According to r²SCAN on HSE06 geometries, a missing oxygen atom (VO) in theta-aluminium oxide (charge -1, spin 1/2, on the O site with 3 Al at a mean 1.79 Å, about Cs symmetry, nucleus: Al with 3 O at 1.81 to 1.88 Å and 1 Al at 2.46 Å, 3.04 Å from the atom with the most spin, mean of 2 alike) (remark: the isotropic part lacks core polarization) has a ²⁷Al isotropic hyperfine coupling constant of 158 MHz and an axial part b of the aluminum-27 hyperfine interaction (A∥ = A_iso + 2b) of 23.9 MHz. At the DD-PBE0 on HSE06 geometries level, aluminum-site germanium (GeAl) in 2H-aluminium nitride (charge 0, spin 1/2, about Cs symmetry, nucleus: Al with 4 N at 1.89 to 1.90 Å, 5.22 Å from the atom with the most spin, mean of 2 alike) (remark: this charge is never the stable one; the isotropic part lacks core polarization) shows a ²⁷Al isotropic hyperfine coupling constant of 10.7 MHz and an axial part b of the aluminum-27 hyperfine interaction (A∥ = A_iso + 2b) of 0.40 MHz.